When substitutional P on the N site (site 1 of 7) in ZrTi5NbN7 (Cm) (1 in 21) is calculated with DFT (r2SCAN), the substitution energy is 3.66 eV. When a 2D slab of orthorhombic silicon diphosphide (Pnma) (2 layers) is calculated with r2SCAN+D3(BJ), the electron affinity is 4.21 eV. We ran DFT (PBEsol) on C substituting for N in Hf5Zr2N2 (C2/m) (1 in 8) (remark: doubtful: two programs disagree under PBEsol) and found that its substitution energy is 2.19 eV. We ran HISS on a neutral vacant C site in dititanium carbide (Ti2C) (P-3m1) (27-atom cell) and found that its density of states within about 0.4 eV of the Fermi level is 0.536 states/eV per atom. When a Cd2HgO3(010) slab (Imm2) (16.2 Å film) is calculated with hybrid DFT (HSE06), the ionization potential is 6.32 eV. When a neutral vacant Zn site (site 4 of 6) in Zn8SeTe7 (Cm) (32-atom cell, from the pure elements) is calculated with SevenNet-0+D3(BJ) (machine-learned potential), the formation energy is 1.49 eV. We ran hybrid DFT (HSE06) on a NbV2Mo(110) slab (P4/mmm) (4.3 Å film) and found that its calculated band gap is 0.00 eV. When a neutral vacant La site (site 3 of 3) in La5InAl4 (P4/mmm) (40-atom cell) is calculated with DFT (r2SCAN), the density of states within about 0.4 eV of the Fermi level is 0.602 states/eV per atom. We ran DFT-LDA on Ta10Ge7 (P-31m) (remark: doubtful: it includes the strain energy of another functional's geometry) and found that its formation energy is -0.36 eV per atom. When a neutral Zr vacancy (site 2 of 2) in Hf4Zr2C3N3 (Pmm2) (24-atom cell) is calculated with DFT (r2SCAN), the mean outward shift of the defect site's first shell of neighbours is 0.114 Å and the largest shift of a host atom is 0.132 Å. When Sr3Mg2 (P4/mmm) is calculated with hybrid DFT (HSE06), the density of states within about 0.2 eV of the Fermi level is 0.867 states/eV per atom. We ran DFT-LDA on Sc2Ir5B2Si (P4/mbm) and found that its density of states within about 0.4 eV of the Fermi level is 0.257 states/eV per atom. We ran MS-PBEl on a neutral Cr-on-Rh antisite (next to 4 Cr and 8 Rh) in Cr2Rh3 (I4/mmm) (25-atom cell) (remark: doubtful: the run may have ended in a false, metastable or unconverged electronic or spin state) and found that its density of states within about 0.4 eV of the Fermi level is 0.928 states/eV per atom, its spin polarisation near the Fermi level is 17.33 %, its net spin moment of the cell is 12.88 μB and its largest spin moment on one atom is 2.359 μB. When a film with its surfaces parallel to the (001) planes of LaIr4Ge6 (about 9 Å thick (on the ordered crystal's own axes)) is calculated with DFT (r2SCAN), the density of states within about 0.2 eV of the Fermi level is 0.394 states/eV per atom. We ran DFT (r2SCAN) on substitutional Zn on the Cu site in Pd6CuAs (C2/m) (1 in 4) and found that its density of states within about 0.4 eV of the Fermi level is 0.636 states/eV per atom. When a HoTlSe2(11-20) slab (R-3m) (4.1 Å film) is calculated with MGGAC, the net magnetic moment is 1.00 μB per atom. When a CaHgSn(11-20) slab (P63mc) (9.6 Å film) is calculated with hybrid DFT (HSE06), the electron affinity is 3.34 eV. When S substituting for P in InAl3N3P (P3m1) (1 in 4) is calculated with hybrid DFT (HSE06), the density of states within about 0.4 eV of the Fermi level is 0.052 states/eV per atom. When a sheet of Ag2CrBr6 (R-3) (1 layer) is calculated with MGGAC, the density of states within about 0.2 eV of the Fermi level is 0.723 states/eV per atom, the spin polarisation near the Fermi level is 70.82 % and the largest spin moment on one atom is 3.026 μB. When a V3Ru4Ni(100) slab (I4/mmm) (4.2 Å film) is calculated with r2SCAN+rVV10, the work function is 4.87 eV. We ran r2SCAN+rVV10 on substitutional Cu on the Ag site in W4Ag (I4/m) (1 in 5) and found that its substitution energy is -0.77 eV. When a neutral P-on-Se antisite in La3PSe2 (Immm) (30-atom cell) is calculated with hybrid DFT (HSE06), the density of states within about 0.4 eV of the Fermi level is 0.348 states/eV per atom. When a ZrNbO4(110) slab (I41md) (9.6 Å film) is calculated with MS1, the ionization potential is 3.99 eV. We ran optB88-vdW on Ti3W3Al2C4 (P3m1) and found that its density of states within about 0.4 eV of the Fermi level is 0.464 states/eV per atom. We ran hybrid DFT (HSE06) on a film with its surfaces parallel to the (100) planes of Ta3WMo2 (about 9 Å thick (on the ordered crystal's own axes)) and found that its density of states within about 0.2 eV of the Fermi level is 0.660 states/eV per atom. We ran hybrid DFT (HSE06) on CuGePS (R3m) and found that its calculated band gap is 0.64 eV. When substitutional C on the Ge site in GeSi5 (Amm2) (1 in 12) is calculated with r2SCAN+rVV10+SOC (remark: doubtful: it includes the strain energy of another functional's geometry), the substitution energy is 1.41 eV. When a FeB-type zirconium monosilicide(110) slab (8.3 Å film) is calculated with hybrid DFT (HSE06), the density of states within about 0.2 eV of the Fermi level is 0.366 states/eV per atom. We ran DFT (PBEsol) on Cu2ZrTe3 (C2/m) and found that its volume is 24.0 Å³ per atom. We ran HSE03 on a MgMo4Ir5(110) slab (P4/mmm) (5.9 Å film) and found that its density of states within about 0.2 eV of the Fermi level is 0.704 states/eV per atom. When substitutional Pb on the As site in Pt5NiAs (Pmmm) (1 in 4) is calculated with DFT (PBEsol), the substitution energy is 1.40 eV. We ran r2SCAN+D3(BJ)-ATM on a TiNbWAl(110) slab (P4mm) (4.6 Å film) and found that its density of states within about 0.2 eV of the Fermi level is 1.032 states/eV per atom.